Ag4Al2Si3O10 (Pmm2) by DFT (r2SCAN) → calculated smallest direct gap 3.36 eV